Computed values

Calculations on the gas-phase dissociation GaHMeCl⁻ → GaHCl⁻ + CH3 with ωB97M-V//ωB97X-D3(BJ) (remark: not checked against measurements) yield a dissociation energy at 0 K of 1.74 eV.